Calculated properties

crystal  symmetry  functional  density of states within about 0.4 eV of the Fermi level [states/eV per atom]
Zr2AuAg intermetallic  P4mm  vdW-DF3-opt1  0.549